transition-state theory on HSE06-D3(BJ)//r²SCAN+rVV10 run on methylated amorphous SiO2 (a model of SiOCH), with 2.8 Si-CH3 and 1.4 OH per nm², reaction Co(CO)3(NO) → Co(CO)2(NO)* + CO at a full inhibitor layer of (dimethylamino)trimethylsilane (bound by SiMe3(NMe2) + H* → SiC3H9* + C2H7N; 0.7 per nm²), 1.45 nm² cell, gas at 10 Pa (remark: not checked against measurements; from a constrained structure, not a true saddle; its electronic state is in doubt; one patch of a glass that a learned potential made; the slab may have a lower form; with estimated vibrations) finished: Arrhenius activation energy Ea with the adsorbed state as initial state, T = 250 °C = 1.27 eV, log10 of the rate constant from the adsorbed state in s⁻¹ at 250 °C = 1.0, lg(k_rev/s⁻¹), T = 250 °C = 11.9, log10 of the reaction probability per surface collision at 250 °C = -11.3
transition-state theory on r²SCAN+rVV10 run on bare TiN(100), reaction C4H4N* + H2 → pyrrole + H* at a full inhibitor layer of pyrrole (bound by pyrrole → C4H4N* + ½ H2; 3.9 per nm²), 1.78 nm² cell, gas at 10 Pa (remark: this method missed its lab check on layers' densities and losses; a lower path may exist; includes a rearrangement of the surface) finished: Arrhenius activation energy Ea with the adsorbed state as initial state, T = 250 °C = 0.88 eV, log₁₀ of the Arrhenius prefactor for the surface reaction starting from the adsorbed state, in s⁻¹, at 250 °C = 12.5, log10 of the rate constant from the adsorbed state in s⁻¹ at 250 °C = 4.0
transition-state theory on r²SCAN+rVV10 run on amorphous HfO2 with 6.7 OH per 100 Å² of surface, reaction O-H* + InMe3 → O-InMe2* + CH4 (InMe3 = trimethylindium) at a full inhibitor layer of butanethiol (bound by BuSH + OH* → C4H9S* + H2O; 3.3 per nm²), less one molecule per cell,, 1.19 nm² slab cell, gas phase at 10 Pa (remark: not checked against measurements; one patch of a glass that a learned potential made; with estimated vibrations) finished: Arrhenius activation energy Ea with the adsorbed state as initial state, T = 250 °C = 0.72 eV, log₁₀ of the Arrhenius prefactor for the surface reaction starting from the adsorbed state, in s⁻¹, at 250 °C = 13.2, log10 of the rate constant from the adsorbed state in s⁻¹ at 250 °C = 6.2, lg(k_rev/s⁻¹), T = 250 °C = -3.6, Arrhenius activation energy for product desorption into the gas phase at 250 °C = 0.07 eV, log₁₀ of the Arrhenius prefactor for desorption of the gaseous reaction product, in s⁻¹, at 250 °C = 12.9
transition-state theory on r²SCAN+rVV10 run on bare Cu(111) slab, reaction [C4H9S]* + Ru(dmpd)2 → dmpd* + [C4H9S]Ru(dmpd) (Ru(dmpd)2 = bis(2,4-dimethylpentadienyl)ruthenium) at a full inhibitor layer of butanethiol (bound by BuSH → C4H9S* + ½ H2; 6.1 per nm²), 1.48 nm² slab cell, gas phase at 10 Pa (remark: not checked against measurements; a surface atom is drawn up, over an unknown barrier; an inhibitor lifts off the surface, over an unknown barrier; from a constrained structure, not a true saddle; includes a rearrangement of the surface; with estimated vibrations) finished: Arrhenius activation energy Ea with the adsorbed state as initial state, T = 250 °C = 4.24 eV, log₁₀ of the Arrhenius prefactor for the surface reaction starting from the adsorbed state, in s⁻¹, at 250 °C = 14.4, log10 of the rate constant from the adsorbed state in s⁻¹ at 250 °C = -26.5, log10 of the reaction probability per surface collision at 250 °C = -42.6
transition-state theory on r²SCAN+rVV10 run on bare W(110) slab, reaction HfCl4 → HfCl3* + Cl* at a full inhibitor layer of octylphosphonic acid (bound by OctPO3H2 → PC8H18O3* + ½ H2; 5.4 per nm²), 1.48 nm² slab cell, gas phase at 10 Pa (remark: not checked against measurements; a higher saddle may lie on the way; from a constrained structure, not a true saddle; includes a rearrangement of the surface; the inhibitors move aside, over an unknown barrier; with estimated vibrations) finished: Arrhenius activation energy Ea with the adsorbed state as initial state, T = 250 °C = 2.18 eV, log₁₀ of the Arrhenius prefactor for the surface reaction starting from the adsorbed state, in s⁻¹, at 250 °C = 11.3, log10 of the rate constant from the adsorbed state in s⁻¹ at 250 °C = -9.7, log10 of the reaction probability per surface collision at 250 °C = -22.8